Calculated properties

Formula	System	Method	d_In-S (new bond, final state) [Å]
OH-covered bixbyite In2O3(111), bridging OH site density 3.4 per nm²	reaction OH* + EtSH → SEt* + H2O (surface group's replacement), 1.78 nm² cell	r²SCAN+rVV10	2.69